Simulation summary

* antipolar orthorhombic Hf0.5Zr0.5O2 (Pbca) with 1.56% C substitution on the anion sublattice and 1.56% compensating vacancies on the O sublattice, fully relaxed, single Hf16Zr16CO62 SQS: r2SCAN+rVV10 effective coordination number of carbon 3.9, average bond length l_av of C 2.143 Å